At the rev-vdW-DF2//r2SCAN+rVV10 level, the reaction O-H* + HfCp2Me2 → O-Hf(C5H5)2Me* + CH4 (HfCp2Me2 = bis(cyclopentadienyl)dimethylhafnium) on amorphous TiO2 with 4.1 OH per nm² (1.46 nm² cell) (remark: not checked against measurements; one patch of a glass that a learned potential made) shows a reaction energy from the separated reactants to the adsorbed products of -2.91 eV, a reaction energy from the separated reactants to the separated products of -2.69 eV and an energy required to desorb the gaseous product of 0.22 eV.

According to ωB97M(2)//PBE0-D3(BJ), the gas-phase reaction WOF4(py) → WOF4 + pyridine (py: pyridine) (remark: this method missed its lab check) has a bond strength as the dissociation enthalpy at T = 298 K of 119.5 kJ/mol.

At the DFT (PBEsol) level, the 180° domain wall on (31-40) in wurtzite AlN (an IDB* with a kink every 3½ cells, whose step moves those kinks, at -4% biaxial strain across the polar axis) (remark: not checked against measurements) shows a σDW of 337.9 mJ/m², an areal energy barrier for rigid domain-wall motion by one step of 209.0 mJ/m² and a domain-to-domain polarization change, ΔP of 308.6 μC/cm².

According to optB88-vdW//r2SCAN+rVV10, dicarbonyl(methylcyclopentadienyl)(nitrosyl)molybdenum adsorbed on methylated amorphous SiO2 with 2.8 Si-CH3/nm² and 1.4 OH/nm² (model of SiOCH) (surface cell area 1.45 nm²) (remark: not checked against measurements; one patch of a glass that a learned potential made; the slab may have a lower form) has an adsorption energy of the intact molecule, negative when bound of -1.03 eV.

At the ωB97M-V//ωB97X-D3(BJ) level, the gas-phase dissociation SiMe(NC4H8) → Si(NC4H8) + CH3 (ligand: pyrrolidino) (remark: not checked against measurements) shows a bond strength (BDE, 0 K) of 3.17 eV.

According to r2SCAN meta-GGA, the complex formed by a substitutional O impurity at the N site and interstitial H in GaN (gallium nitride) (lowest-energy configuration for each charge state) (remark: not checked against measurements) has a lowest eigenvalue of the elastic dipole tensor in charge state 0 (positive for lattice expansion) of 2.5 eV, an intermediate principal elastic dipole component, charge 0 (sign convention: positive = expansive) of 5.1 eV and a largest principal value of the elastic dipole tensor in charge state 0 (positive for lattice expansion) of 6.6 eV.

At the RPBE ΔSCF on r2SCAN+rVV10 geometries level, an O atom (in MoO2; bonded to Mo) of the adsorbed product of the step MoO2Cl* → MoO2* + Cl* (earlier: MoO2Cl2 dissociates at its bond to Cl) on clean Cu(111) (adsorbate coverage of 1.14 per nm²) (remark: its lab check passed, but had no case like this; the product may have lower forms) shows an O 1s core-level binding energy relative to EF (calibrated against one experimental peak) of 529.25 eV.

At the DFT (PBEsol) level, interfacial C in the Ir(111)/Ta-TaN(0001) coincidence interface (Ta-terminated TaN, WC structure type) (A = 1.02 nm² per solute, coincidence lattice of 16:13 surface meshes, azimuthal rotation 13.9°, TaN strained by 2.7% and 2.7%) (remark: not checked against measurements; an idealized interface, with no sites tried inside the TaN) shows a segregation energy at the most stable site, relative to an interstitial site in bulk Ir (negative = favorable segregation) of -2.10 eV.

According to LAK on r2SCAN geometries, a Zn atom (bonded to 4 O; 3.83 Å from the defect) at an O vacancy holding one H (charge +1; as H on metal; the missing O was bonded to 1 In and 2 Zn; nearest metals Zn at 2.0 Å, In at 2.1 Å, Zn at 2.3 Å, Ga at 2.8 Å and Ga at 3.0 Å) in amorphous InGaZnO4 (remark: such values missed their lab check; a learned potential made the glass) has a zinc-67 quadrupolar coupling C_Q of 23.6 MHz.

According to harmonic transition-state theory on rev-vdW-DF2, SiCl2* dissociation into SiCl* and Cl* on the Si-terminated C49-TiSi2(021) surface (a < c < b) (remark: this method missed its lab check on barriers) has a log₁₀ of the forward rate constant kf (s⁻¹) at 200 °C of 8.2, a log₁₀ of the forward rate constant kf (s⁻¹) at 300 °C of 9.0, a log₁₀ of the forward rate constant kf (s⁻¹) at 400 °C of 9.5, a log10 of the reverse rate constant in s⁻¹ at 300 °C, per site at unit coverages of 2.8 and a log10 of the reactive uptake coefficient per gas-surface collision at T = 300 °C of 0.0.

At the DFT (PBEsol) level, randomly located carbon interstitial defects (C_i) in CoSi (cobalt monosilicide) (space group P213) (defect-to-lattice-site ratio 6.2:100) (remark: the interstitials may not be on their most stable site; a cell changed shape, which a film might not allow; not fully relaxed) shows a typical dNN(C–C) of 2.82 Å, a typical interatomic distance from carbon to the closest cobalt atom of 1.89 Å, a typical interatomic distance from carbon to the closest silicon atom of 1.89 Å, a typical dNN(Co–Co) of 2.64 Å, a typical interatomic distance from cobalt to the closest silicon atom of 2.29 Å and a typical dNN(Si–Si) of 2.65 Å.

At the transition-state theory on RPBE//r2SCAN+rVV10 level, the reaction H* + H* → H2(g) (recombinative desorption) at the two atoms of one dimer (Si-H and Ge-H) on strained Si0.75Ge0.25(001)-(2×1):H, lattice-matched in plane to Si (strain −1.0%) (2.36 nm² supercell) (remark: r2SCAN+rVV10 missed its lab check on barriers; a higher saddle may lie on the way; one random arrangement of the alloy; other bonds change too; the surface rearranged as it relaxed) shows a lg(k/s⁻¹) at 400 °C of -1.6, a lg(k/s⁻¹) at 600 °C of 1.9, a lg(k/s⁻¹) at 800 °C of 4.1 and a lg(k/s⁻¹) at 1000 °C of 5.6.